| crystal | symmetry | system | theory | result |
|---|---|---|---|---|
| CsCl-type CoAl | - | substitutional zinc on the cobalt site, 1 out of 16 | LAK | average DOS within approximately ±0.4 eV of the Fermi level 0.406 states/eV per atom |
| Ti₂Mo₂AlC₃ | P3m1 | - | rev-vdW-DF2 | average DOS within approximately ±0.4 eV of the Fermi level 0.417 states/eV per atom |
| Mg3CdZn4O8 | C2 | - | r2SCAN | a 7.795 Å; lattice parameter b 7.966 Å; unit-cell parameter c 6.609 Å; interaxial angle β in the conventional cell 90.01 degrees |
| Ba₂Au₃Sn₄As | P4̄m2 | neutral arsenic on the tin site (site 3 of 3), 30-atom simulation cell, with respect to the elemental phases | PBEsol | defect formation energy 0.3 eV |